crystal, symmetry, case, functional, result
Nb2Ir2In(100) surface, P4/mbm, 11.5 Å film, rev-vdW-DF2, work function Φ 4.5 eV
Cd4Zn4S7Te, Pm, "point defect Vac_Cd^{0} (site 4 of 4), 32-atom cell, from the pure elements", r²SCAN, formation enthalpy 3.6 eV
Sn6GeSi3, P1, "point defect Si_Sn^{0} (site 4 of 6), 30-atom cell", PBEsol, D(E) averaged from about 0.4 eV below to about 0.4 eV above EF 0.152 states/eV per atom
Mn3Si2, R-3m, -, PET-OMat-S (machine-learned potential), formation energy per atom -0.3 eV per atom